DFT results

PBEsol run on NbSiC2 in P63mc finished: volume = 12.1 Å³/atom